[r²SCAN] WCo6Al5 [Cmmm]: bare plasma frequency ωpl = 2.70 eV, Fermi-surface rms average of vF = 3.19 ×10⁵ m/s, bulk resistivity × electron mean free path = 24.3 ×10⁻¹⁶ Ω m², minimum plasma energy ħω_p = 1.58 eV, largest intraband plasma frequency = 3.40 eV, product of resistivity and electron mean free path along the most favourable axis = 16.0 ×10⁻¹⁶ Ω m²
[r²SCAN] Ba2RhRuO6 [#12]: Fermi-level density of states = 0.098 per eV per atom
[r²SCAN+rVV10] Au(O2)F4 [P-1]: O-site μ_spin magnitude (incl. SOC) = 0.34 Bohr magnetons, net μ_spin (SOC) = 1.04 μB per formula unit
[r²SCAN+rVV10] Cs2As3 [#69]: average Cs Bader charge = 0.74 e, average As Bader charge = -0.49 e
[r²SCAN] Ag2HfF8 [P-3m1]: E_above_hull = 121 meV/atom, cohesive energy per atom = 4.20 eV/atom, calculated density = 5.51 g/cm3
[r²SCAN+rVV10] C12H18Cl3NO2Si2Ti [#2]: average N Bader charge = -1.99 e, average H Bader charge = 0.06 e, average Ti Bader charge = 2.04 e, average Si Bader charge = 3.00 e, average C Bader charge = -0.26 e, average O Bader charge = -1.14 e
[r²SCAN+rVV10] nevskite (bismuth monoselenide): shear elastic modulus = 18.5 GPa, tensile modulus = 47.4 GPa, Poisson's ratio = 0.28, calculated density = 7.96 g/cm3, bulk modulus = 32.5 GPa, universal anisotropy index (5G_V/GR + KV/KR − 6) = 2.0; vs experiment: density 8.31 g/cm³ (nevskite)
[r²SCAN] Ni8In2Sb [#12]: average Ni Bader charge = -0.14 e, average In Bader charge = 0.44 e, average Sb Bader charge = 0.27 e
[HSE] K3LaBi2O6 [#164]: calculated min. direct gap = 4.39 eV, calculated electronic band gap Eg with SOC included = 4.14 eV, calculated lowest direct bandgap including spin-orbit interaction = 4.23 eV
[r²SCAN] B2 CoGa [#221]: reflectance (λ = 450 nm) = 42 %, reflectance (λ = 550 nm) = 47 %, reflectance (λ = 633 nm) = 49 %, reflectance (λ = 650 nm) = 49 %
[r²SCAN+U] Fe2(SeO4)3 (iron(III) selenate) [#148]: E_f = -1.0 eV/atom
[r²SCAN] Ti4Mo3Pt [#47]: shortest Ti–Mo bond length = 2.68 Å, shortest Ti–Pt bond length = 2.72 Å
[r²SCAN] BaAl3 [Pmma]: Al–Al nearest-neighbor distance = 2.72 Å, shortest Ba–Al bond length = 3.44 Å
[r²SCAN] Ra4La2RuSbO12 [R-3m]: E_above_hull = 1 meV/atom, cohesive energy per atom = 5.54 eV/atom, calculated density = 8.07 g/cm3, energy of formation including the spin-orbit interaction = -2.705 eV/atom
[r²SCAN] SrIn3 [#194] (remark: elastically unstable): calculated density = 6.20 g/cm3
[r²SCAN] TiRh4Zn2Ga [#123]: shortest Rh–Ga bond length = 2.59 Å, shortest Rh–Zn bond length = 2.59 Å, shortest Ti–Rh bond length = 2.61 Å